Computed values

O vacancy with added N near the amorphous HfO2/amorphous InGaZn4O7 interface, at a depth of 0.2 Å in amorphous HfO2 from interface 1 by r2SCAN (remark: one site in one model; shallow levels aren't counted; the passivant doesn't stay bonded at the defect; a nearby site is lower; a lower state of another sort isn't counted; includes a wider rearrangement of the stack; a more oxidized form may be more stable) -> preferred charge state for a Fermi level at the valence band top of amorphous InGaZn4O7 5 e, stable charge state at the CBM of amorphous InGaZn4O7 2 e